formula & space group & functional & result & observed \\
\hline
Ca$_{3}$Co$_{2}$O$_{5}$Br$_{2}$ & I4/mmm, No. 139 & r2SCAN linear response, mean field & mean-field Néel temperature by linear response 1282 K & - \\
RaBaTi$_{2}$Se$_{6}$ (radium barium titanium selenide) & P3m1, No. 156 & HSEsol & formation energy -1.7 eV per atom & - \\
Sr$_{2}$PtN$_{2}$ (strontium platinum nitride) & I4/mmm, No. 139 & DFT (r2SCAN) & largest atomic moment 0.52 μB; magnetisation 0.00 T; lead of parallel spins over the best other order -82 meV per magnetic atom & - \\
Bi$_{2}$Ge$_{2}$Te$_{5}$ & P3m1, No. 156 & DFT (r2SCAN) & density 6.84 g/cm³; cohesive energy 2.77 eV/atom & Bi2Ge2Te5 (trigonal, P-3m1): density 7.17 g/cm³ (293 K, calculated from lattice parameters) \\